compound & symmetry & method & remark & ΔE$_{f}$ [eV/atom] \\
\hline
Ti3Mo & Cmcm & WC & doubtful: it includes the strain energy of another functional's geometry & -0.05 \\